Calculated properties

Task: estimate the r²SCAN result for AuPt (space group #123) (remark: doubtful: the cell and its end members may not have kept one structure).
Answer: ΔE_mix vs. Fm-3m Pt and Fm-3m Au 79.48 meV/atom